{"formula": "CsCl-type TiRu", "case": "Si-on-Ti substitution, 1 in 16", "xc": "HSE06", "DOS near EF (about ±0.4 eV) [states/eV per atom]": 0.125}
{"formula": "Mg3HfCo8", "sg": "P3m1, no. 156", "case": "neutral Hf-on-Co antisite defect (site 4 of 4), 36-atom cell", "xc": "r²SCAN", "DOS near EF (about ±0.4 eV) [states/eV per atom]": 0.772, "spin polarisation in the vicinity of the Fermi level [%]": -48.79, "net magnetic moment of the simulation cell (spin only) [μ_B]": 33.29, "maximum local spin moment [μ_B]": 1.841}
{"formula": "Mg2Pt6B", "sg": "P4/mmm, no. 123", "case": "neutral interstitial O, 36-atom cell", "xc": "r2SCAN+rVV10", "DOS near EF (about ±0.4 eV) [states/eV per atom]": 0.550}
{"formula": "Y2Pt9Sb", "sg": "P4/mmm, no. 123", "xc": "TM", "DOS near EF (about ±0.4 eV) [states/eV per atom]": 0.507}
{"formula": "HfPtSe3Te", "sg": "Cm, no. 8", "xc": "rVV10", "DOS near EF (about ±0.4 eV) [states/eV per atom]": 0.253}
{"formula": "SrInB2O6", "sg": "R-3", "case": "Pb substituting for In, 1 in 4", "xc": "optPBE-vdW", "DOS near EF (about ±0.4 eV) [states/eV per atom]": 0.429}
{"formula": "Ca2IrNi4Sb3", "sg": "C222, no. 21", "case": "Ag-on-Ni substitution (site 3 of 3), 1 in 12", "xc": "HSE06", "DOS near EF (about ±0.4 eV) [states/eV per atom]": 0.537}
{"formula": "FeNi2GeO6", "sg": "R3, no. 146", "xc": "PBEsol", "DOS near EF (about ±0.4 eV) [states/eV per atom]": 0.403, "spin polarisation in the vicinity of the Fermi level [%]": -35.38, "maximum local spin moment [μ_B]": 3.686}
{"formula": "L12 TaRh3", "sg": "Pm-3m", "case": "Al substituting for Rh, 8.33% Al", "xc": "optB88-vdW", "DOS near EF (about ±0.4 eV) [states/eV per atom]": 0.517}
{"formula": "YPd8Ga4", "sg": "C2/m, no. 12", "case": "Sn-on-Ga substitution, 1 in 8", "xc": "r2SCAN+rVV10", "DOS near EF (about ±0.4 eV) [states/eV per atom]": 0.397}
{"formula": "MnRh2Ga", "sg": "Fm-3m, no. 225", "case": "Cu-on-Mn substitution, 1 in 8", "xc": "optPBE-vdW", "DOS near EF (about ±0.4 eV) [states/eV per atom]": 0.645, "spin polarisation in the vicinity of the Fermi level [%]": 59.86, "net magnetic moment of the simulation cell (spin only) [μ_B]": 29.38, "maximum local spin moment [μ_B]": 3.503}
{"formula": "TiPtCu4", "sg": "F-43m, no. 216", "xc": "r2SCAN-L", "DOS near EF (about ±0.4 eV) [states/eV per atom]": 0.498}
{"formula": "ScPd7Ga2", "sg": "I4/mmm, no. 139", "case": "Li-on-Pd substitution (4-fold site), 14.3% Li", "xc": "MGGAC", "DOS near EF (about ±0.4 eV) [states/eV per atom]": 0.319}
{"formula": "CoPtO4", "sg": "I41md", "case": "Cu substituting for Co, 1 in 4", "xc": "HISS", "remark": "doubtful: the cell isn't fully relaxed", "DOS near EF (about ±0.4 eV) [states/eV per atom]": 0.010, "net magnetic moment of the simulation cell (spin only) [μ_B]": 6, "maximum local spin moment [μ_B]": 1.187}
{"formula": "Zr4InSiC2", "sg": "P-6m2, no. 187", "xc": "optPBE-vdW", "DOS near EF (about ±0.4 eV) [states/eV per atom]": 0.372}
{"formula": "TiCoSi", "sg": "P-62m, no. 189", "xc": "LDA", "DOS near EF (about ±0.4 eV) [states/eV per atom]": 0.729}
{"formula": "fluorite-type purple plague", "xc": "TASK", "remark": "doubtful", "DOS near EF (about ±0.4 eV) [states/eV per atom]": 0.300}
{"formula": "Pt3Ag3Te8", "sg": "R-3m, no. 166", "case": "I-on-Te substitution (next to 1 Ag and 3 Pt), 1 in 16", "xc": "HSE06", "DOS near EF (about ±0.4 eV) [states/eV per atom]": 0.432}
{"formula": "Sc2Rh4ZnGa", "sg": "P4/mmm, no. 123", "case": "neutral Sc-on-Ga antisite defect, 32-atom cell", "xc": "HSE06", "DOS near EF (about ±0.4 eV) [states/eV per atom]": 0.243}
{"formula": "Nb3MoS7Se", "sg": "R3m, no. 160", "case": "neutral vacant S site (site 7 of 7), 36-atom cell", "xc": "optB88-vdW", "DOS near EF (about ±0.4 eV) [states/eV per atom]": 0.511}
{"formula": "Ti2TaNbC2", "sg": "P3m1, no. 156", "xc": "r2SCAN+SOC", "DOS near EF (about ±0.4 eV) [states/eV per atom]": 0.664}
{"formula": "GaAl6P3As4", "sg": "C2/m, no. 12", "case": "Mg-on-Al substitution (next to 5 As and 1 P), 1 in 18", "xc": "PBEsol", "DOS near EF (about ±0.4 eV) [states/eV per atom]": 0.384}
{"formula": "AuNi5Se8", "sg": "I-4m2, no. 119", "case": "Te-on-Se substitution (next to 1 Au and 3 Ni), 1 in 16", "xc": "mTASK", "DOS near EF (about ±0.4 eV) [states/eV per atom]": 0.561}
{"formula": "Ti4SiN2", "sg": "Cmcm", "case": "neutral Ti-on-Si antisite, 42-atom cell", "xc": "PBEsol", "DOS near EF (about ±0.4 eV) [states/eV per atom]": 0.554}